{"compound": "a-InGaZnO4 model prepared by cooling at 3 K/ps", "system": "O atom (bonded to 2 In and 1 Zn; 3.58 Å from the defect) at an O vacancy holding two H (charge 0; as two H on metals; the missing O was bonded to 2 In and 1 Zn; nearest metals In at 2.0 Å, In at 2.1 Å, Zn at 2.2 Å, Ga at 2.9 Å and Zn at 3.3 Å)", "method": "HSE06 on r²SCAN geometries", "remark": "such values missed their lab check; a learned potential made the glass; the sign means little, as η is near 1", "¹⁷O quadrupole coupling constant (C_Q) [MHz]": -4.95}